Calculated properties

amorphous In-Ga-Zn oxide (In:Ga:Zn = 5:1:3), Zn atom (bonded to 4 O; 2.75 Å from the defect) at an O vacancy (charge +2; the missing O was bonded to 2 In and 2 Zn; nearest metals In at 2.1 Å, Zn at 2.4 Å, In at 2.5 Å, Zn at 2.7 Å and Zn at 2.9 Å) by r²SCAN (remark: such values missed their lab check; a learned potential made the glass; includes a lasting rearrangement of the glass) => ⁶⁷Zn quadrupole coupling constant (C_Q) 29.3 MHz, asymmetry η_Q of the quadrupole coupling tensor 0.71
non-crystalline Ga-Zn oxide of metal composition Ga:Zn = 1:5, Zn atom (bonded to 4 O at 1.87 to 2.07 Å), defect-free, melt-quenched sample 6 by LAK on r²SCAN geometries (remark: such values missed their lab check; a learned potential made the glass; the sign means little, as η is near 1) => ⁶⁷Zn quadrupole coupling constant (C_Q) -22.8 MHz
non-crystalline In-Zn oxide of metal composition In:Zn = 1:2, Zn atom (bonded to 5 O; 3.02 Å from the defect) at interstitial H (charge -1; as a hydroxyl; nearest metals Zn at 2.5 Å, Zn at 2.6 Å, Zn at 2.6 Å, In at 2.7 Å and In at 2.7 Å) by r²SCAN (remark: such values missed their lab check; a learned potential made the glass; it may ionize in a larger cell; metals trap two of the electrons, and in HSE06 such forms are almost never as stable as charge +1; includes a lasting rearrangement of the glass) => ⁶⁷Zn quadrupole coupling constant (C_Q) 12.1 MHz, asymmetry η_Q of the quadrupole coupling tensor 0.62
amorphous Ga-Zn oxide (Ga:Zn = 1:2), Zn atom (bonded to 4 O; 3.00 Å from the defect) at an O vacancy holding two H (charge 0; as two H on metals; the missing O was bonded to 2 Ga and 1 Zn; nearest metals Zn at 1.7 Å, Ga at 2.3 Å, Ga at 2.3 Å, Zn at 3.4 Å and Ga at 3.4 Å) by r²SCAN (remark: such values missed their lab check; a learned potential made the glass) => ⁶⁷Zn quadrupole coupling constant (C_Q) 16.7 MHz, asymmetry η_Q of the quadrupole coupling tensor 0.62
amorphous mixed oxide of indium, gallium and zinc in the atomic proportions 1:3:2, Zn atom (bonded to 3 O; 3.23 Å from the defect) at interstitial H (charge -1; as a hydroxyl; nearest metals Ga at 2.4 Å, Ga at 2.7 Å, Ga at 2.7 Å, Zn at 2.7 Å and Zn at 2.7 Å) by HSE06 on r²SCAN geometries (remark: such values missed their lab check; a learned potential made the glass; metals trap two of the electrons, and in HSE06 such forms are almost never as stable as charge +1; includes a lasting rearrangement of the glass) => ⁶⁷Zn quadrupole coupling constant (C_Q) 50.1 MHz
amorphous mixed oxide of indium, gallium and zinc in the atomic proportions 1:3:6, Zn atom (bonded to 4 O at 1.92 to 2.08 Å), defect-free, melt-quenched sample 6 by LAK on r²SCAN geometries (remark: such values missed their lab check; a learned potential made the glass) => ⁶⁷Zn quadrupole coupling constant (C_Q) -24.3 MHz
amorphous Ga-Zn oxide (Ga:Zn = 1:1), Zn atom (bonded to 4 O; 3.26 Å from the defect) at an O vacancy with one H 2.4 Å away (charge -1; as H on metal; the missing O was bonded to 1 Ga and 2 Zn; the metals nearest to the vacant site are Ga at 1.4 Å, Zn at 1.6 Å, Zn at 1.7 Å, Ga at 3.3 Å and Ga at 3.4 Å) by r²SCAN (remark: such values missed their lab check; a learned potential made the glass; metals trap two of the electrons) => ⁶⁷Zn quadrupole coupling constant (C_Q) 35.7 MHz, asymmetry η_Q of the quadrupole coupling tensor 0.59
melt-quenched amorphous InGaZnO4 (quench rate 3 K/ps), Zn atom (bonded to 4 O; 3.30 Å from the defect) at an O vacancy (charge +2; the missing O was bonded to 2 In and 2 Zn; nearest metals Zn at 2.1 Å, In at 2.2 Å, In at 2.3 Å, Zn at 2.5 Å and Ga at 2.7 Å) by LAK on r²SCAN geometries (remark: such values missed their lab check; a learned potential made the glass; includes a lasting rearrangement of the glass) => ⁶⁷Zn quadrupole coupling constant (C_Q) 20.9 MHz
non-crystalline In-Zn oxide of metal composition In:Zn = 1:5, Zn atom (bonded to 4 O; 2.74 Å from the defect) at interstitial H (charge -1; as a hydroxyl; nearest metals Zn at 2.4 Å, Zn at 2.5 Å, Zn at 2.7 Å, Zn at 2.8 Å and Zn at 2.8 Å) by LAK on r²SCAN geometries (remark: such values missed their lab check; a learned potential made the glass; it may ionize in a larger cell; metals trap two of the electrons, and in HSE06 such forms are almost never as stable as charge +1) => ⁶⁷Zn quadrupole coupling constant (C_Q) -25.3 MHz
amorphous In-Zn oxide (In:Zn = 1:3), Zn atom (bonded to 4 O; 3.62 Å from the defect) at an O vacancy with one H 3.4 Å away (charge -1; as H on metal; the missing O was bonded to 3 In and 1 Zn; the metals nearest to the vacant site are In at 1.7 Å, Zn at 2.0 Å, Zn at 2.2 Å, Zn at 2.7 Å and Zn at 3.0 Å) by HSE06 on r²SCAN geometries (remark: such values missed their lab check; a learned potential made the glass; it may ionize in a larger cell; metals trap two of the electrons, and in HSE06 such forms are almost never as stable as charge +1) => ⁶⁷Zn quadrupole coupling constant (C_Q) 13.4 MHz
non-crystalline In-Zn oxide of metal composition In:Zn = 1:1, Zn atom (bonded to 4 O; 3.33 Å from the defect) at an O vacancy holding two H (charge +2; as one H on metal and a hydroxyl; the missing O was bonded to 3 In and 1 Zn; nearest metals Zn at 1.8 Å, In at 2.2 Å, In at 2.3 Å, In at 2.8 Å and In at 3.0 Å) by LAK on r²SCAN geometries (remark: such values missed their lab check; a learned potential made the glass; the sign means little, as η is near 1) => ⁶⁷Zn quadrupole coupling constant (C_Q) -17.3 MHz
non-crystalline Ga-Zn oxide of metal composition Ga:Zn = 2:1, Zn atom (bonded to 4 O; 3.79 Å from the defect) at an O vacancy (charge +2; the missing O was bonded to 2 Ga and 1 Zn; nearest metals Ga at 1.9 Å, Ga at 2.0 Å, Zn at 2.0 Å, Zn at 3.2 Å and Ga at 3.3 Å) by r²SCAN (remark: such values missed their lab check; a learned potential made the glass; includes a lasting rearrangement of the glass) => ⁶⁷Zn quadrupole coupling constant (C_Q) -17.5 MHz, asymmetry η_Q of the quadrupole coupling tensor 0.84
amorphous mixed oxide of indium, gallium and zinc in the atomic proportions 2:3:1, Zn atom (bonded to 5 O; 3.92 Å from the defect) at an O vacancy (charge 0; the missing O was bonded to 1 In and 2 Ga; nearest metals Ga at 1.5 Å, In at 1.9 Å, Ga at 2.4 Å, Ga at 3.3 Å and Ga at 3.7 Å) by HSE06 on r²SCAN geometries (remark: such values missed their lab check; a learned potential made the glass) => ⁶⁷Zn quadrupole coupling constant (C_Q) 14.2 MHz
non-crystalline In-Zn oxide of metal composition In:Zn = 2:1, Zn atom (bonded to 4 O; to 5 O without the defect; 2.26 Å from the defect) at interstitial H (charge +1; as a hydroxyl; nearest metals Zn at 2.3 Å, In at 2.6 Å, In at 2.7 Å, In at 2.8 Å and In at 3.0 Å) by r²SCAN (remark: such values missed their lab check; a learned potential made the glass) => ⁶⁷Zn quadrupole coupling constant (C_Q) 30.3 MHz, asymmetry η_Q of the quadrupole coupling tensor 0.14
non-crystalline In-Zn oxide of metal composition In:Zn = 5:1, Zn atom (bonded to 4 O at 1.89 to 2.09 Å), defect-free, melt-quenched sample 7 by LAK on r²SCAN geometries (remark: such values missed their lab check; a learned potential made the glass) => ⁶⁷Zn quadrupole coupling constant (C_Q) 25.4 MHz
amorphous mixed oxide of indium, gallium and zinc in the atomic proportions 2:1:3, Zn atom (bonded to 4 O; to 5 O without the defect; 2.36 Å from the defect) at an O vacancy (charge +2; the missing O was bonded to 3 In and 1 Zn; nearest metals In at 2.2 Å, Zn at 2.4 Å, In at 2.4 Å, In at 2.5 Å and Zn at 2.8 Å) by LAK on r²SCAN geometries (remark: such values missed their lab check; a learned potential made the glass) => ⁶⁷Zn quadrupole coupling constant (C_Q) -19.9 MHz